ordered Mg0.75Zn0.25O (Cmmm), +1.2% biaxial strain in the (001) plane
functional: HSE06+BSE
n at 589 nm including e–h interaction: 1.909

Ba4FeCoO6 (C2/m)
functional: r2SCAN meta-GGA
calculated density: 6.164 g/cc
average distance from each atom to its closest neighbor: 2.192 Å
a: 5.594 Å
cell parameter along the b axis: 13.10 Å
cell length c: 5.593 Å
interaxial angle β in the conventional cell: 92.58 °

BeAg2SnSe4 (I-4)
functional: r2SCAN+D3(BJ)
remark: doubtful: it includes the strain energy of another functional's geometry
ΔEf: -0.43 eV/atom

TaNb2C2 (Immm)
functional: HSE06 hybrid DFT
mean atomic volume: 12.9 Å³ per atom

FeCoSi2 (P4/mmm)
functional: r2SCAN meta-GGA
magnetization M: 0.29 μ_B/atom

Hf4Ga2CN (P-3m1), on the lattice of Ti4Ga2CN
functional: HSE12s
DOS within ~0.2 eV of EF: 0.242 states/eV per atom

Ag2Ga2S3Te (C2), -0.75% biaxial strain in the (010) plane
functional: revPBE0
theoretical min. direct gap: 2.623 eV
total energy per atom referenced to zero strain: 0.546 meV per atom
⟨σ∥⟩ (tension positive): -0.485 GPa

HfZrAl2 (Amm2)
functional: PET-OMAD-S (machine-learned potential)
mean atomic volume: 18.9 Å³ per atom

gamma-Ge3N4
functional: SevenNet-0 (machine-learned potential)
ΔEf: -0.01 eV/atom
lab value: Ge3N4 (phase not stated): formation enthalpy = -63 kJ/mol

Li2InAsS4 (I-42m)
functional: GGA-PBEsol
ΔEf: -0.61 eV/atom

LuScS2BrCl (Pmm2)
functional: r2SCANh
theoretical electronic band gap: 3.12 eV

Mg3Sc4Hf (P4/mmm)
functional: GGA-PBEsol
DOS within ~0.2 eV of EF: 1.168 states/eV per atom
modulus of rigidity (Hill average): 32.21 GPa
E_VRH: 81.09 GPa
elastic stiffness coefficient c11: 106.0 GPa
elastic stiffness coefficient c12: 16.80 GPa
elastic stiffness coefficient c13: 47.00 GPa